With HSE06 on r2SCAN geometries, we obtain for a Ga atom (with a share of the trapped electrons; neighbours O at 1.89, 1.90 and 1.91 Å; nearest metal Zn at 2.49 Å; 3.44 Å from the defect) at interstitial H (charge -1; as a hydroxyl; nearest metals In at 2.5 Å, Zn at 2.6 Å, In at 2.8 Å, Zn at 2.8 Å and Zn at 2.8 Å) in low-density non-crystalline InGaZnO<sub>4</sub> (mass density 4.75 g/cm³) (remark: such values missed their lab check; a learned potential made the glass; metals trap two of the electrons, and in HSE06 such forms are almost never as stable as charge +1; includes a lasting rearrangement of the glass) a ⁷¹Ga QCC (C_Q) of 25.8 MHz and a η (EFG) of 0.46.